r2SCAN meta-GGA gives Sc₂Pt₂In (space group #127) (remark: doubtful) an electronic density of states near the Fermi level (within about 0.2 eV) of 0.537 states/eV per atom.